PBEsol+SOC gives the (100) surface of BaPt2Al2 (P4/nmm) (4.4 Å film) a calculated band gap of 0.00 eV. r2SCAN gives Fe3Co3Pt2Ni2 (P4mm, no. 99) a transverse speed of sound in a polycrystal of 2.800 km/s and an elastic Debye temperature of 406.4 K. SCAN+rVV10 predicts that a (101)-oriented Sc2HfRu3 surface (P4/mmm, no. 123) (film 12.1 angstroms in thickness) (remark: doubtful: it includes the strain energy of another functional's geometry) has a surface energy of 2.76 J/m2. PBEsol predicts that the (110) surface of La5Ag3 (P4/mmm) (5.3 Å film) has a density of states within about 0.2 eV of the Fermi level of 1.359 states/eV per atom. vdW-DF-C09 predicts that Cu substituting for Ni in CaNi2O5 (Pmmn) (1 in 8) has a density of states within about 0.4 eV of the Fermi level of 0.522 states/eV per atom, a spin polarisation near the Fermi level of -14.16 %, a net spin moment of the cell of 5.347 μB and a largest spin moment on one atom of 0.620 μB. HSE03 gives trinickel silicide (Ni3Si) (I4/mmm, no. 139) a density of states within about 0.2 eV of the Fermi level of 0.602 states/eV per atom. HSE06 gives W9Mo2Si16 (P1, no. 1) (distant dopant pair) a calculated gap between filled and empty levels of 0.000 eV. PBEsol gives a neutral Sc vacancy in ScHfTaO6 (P4_2nm, no. 102) (36-site supercell) (remark: doubtful: the moment doesn't fit the electron count, so bands are partly filled on this k-mesh) a net spin moment of the cell of 1.732 μB and a largest spin moment on one atom of 0.475 μB. r2SCAN+rVV10 gives a two-dimensional structure of Bi2SbGaTe6 (Pm, no. 6) (2-layer) a cleavage energy of 0.33 J/m2. HSE06 gives the (100) surface of Sr2CoWO6 (I4/m) (11.0 Å film) (remark: not the ground state) a net moment of 0.30 μB/atom. HSE06 gives Ba2CuAgAs2 (Amm2) a density of 5.253 g/cm³, a mean distance to the nearest neighbour of 2.687 Å, a lattice constant a of 10.21 Å, a lattice constant b of 4.862 Å, a lattice constant c of 15.18 Å and a mean distance from Ag to its 4 nearest neighbours of 2.566 Å. PET-MAD-S 1.6 (machine-learned potential) predicts that Ta8CuAuAlGa (P422) has an energy of mixing from Ta8CuAuGa2 and Ta8CuAuAl2 in the P422 structure of 6.486 meV/atom. r2SCAN gives neutral antisite Cu on the Pd sublattice in MgY3Pd2CuAl2 (Amm2, no. 38) (relative to the pure elements, supercell of 36 atoms) a defect formation energy of 1.39 eV. r2SCAN gives an O atom occupying a F lattice site in Hg3S2F2 (I2_13, no. 199) (with 25% oxygen) a calculated widest gap near the Fermi level of 0.933 eV and a calculated gap between filled and empty levels of 0.000 eV. r2SCAN+rVV10 predicts that an Ag atom occupying a Sn lattice site in strontium stannate (SrSnO3) (Imma, no. 74) (with 25% silver) has a net spin moment of the cell of 1 μB and a largest spin moment on one atom of 0.376 μB. HSE06 gives a (010)-oriented film of BeZnS2 (around 7 Å thick, {110} surface in the parent cubic setting) a calculated band gap of 4.13 eV.